Simulation summary

Within r2SCAN + transition-state theory with a kT/h prefactor, oxygen vacancy near the a-HfO<sub>2</sub>/a-In<sub>3</sub>GaZn<sub>2</sub>O<sub>8</sub> interface (2.0 Å into the amorphous HfO2 from interface 1, total charge +1, reaction: H in the O vacancy → the vacancy + H on a nearby anion) (remark: one path at one site in one model; may include a change elsewhere in the stack; the products have a lower arrangement; not checked against measurements) is found to have a log10(k<sub>rev</sub>/s⁻¹) with zero-point energy correction at 125 °C of 10.9 and a log10(k<sub>rev</sub>/s⁻¹) with zero-point energy correction at 400 °C of 11.9.
a near-interface N-Ga3 dangling bond for SiO<sub>2</sub> on GaN(1-100) (0.8 Å into the GaN from interface 1, total charge 0, reaction: N• + H2 → N-H + H) was studied in r2SCAN + transition-state theory with a kT/h prefactor (remark: one path at one site in one model; the products have a lower arrangement; not checked against measurements), where its log10(k<sub>rev</sub>/s⁻¹) with zero-point energy correction at 125 °C equals 8.2 and its log10(k<sub>rev</sub>/s⁻¹) with zero-point energy correction at 400 °C equals 10.3.
Within RPBE + transition-state theory with a kT/h prefactor, a three-coordinated Si dangling-bond site (all three neighbours Si) near the interface of HfO<sub>2</sub>/SiO<sub>2</sub> on a Si(001) substrate (0.6 Å into the Si from interface 4, the lower (001) face of Si against SiO2, total charge 0, reaction: Si-H → bare Si + H on a nearby anion) (remark: one path at one site in one model; the products have a lower arrangement; the same calculation in HSE06 missed its lab check) is found to have a log10(k<sub>rev</sub>/s⁻¹) with zero-point energy correction at 125 °C of 10.7 and a log10(k<sub>rev</sub>/s⁻¹) with zero-point energy correction at 400 °C of 11.8.
the •Ge≡Ge3 defect near the GeO<sub>2</sub>/Ge(001) interface (0.9 Å into the Ge from interface 1, total charge 0, reaction: Ge-H + H2O → Ge-OH + H2) was studied in HISS + transition-state theory with a kT/h prefactor (remark: one path at one site in one model; the products have a lower arrangement; not checked against measurements), where its log10(k<sub>rev</sub>/s⁻¹) with zero-point energy correction at 125 °C equals 2.6 and its log10(k<sub>rev</sub>/s⁻¹) with zero-point energy correction at 400 °C equals 7.1.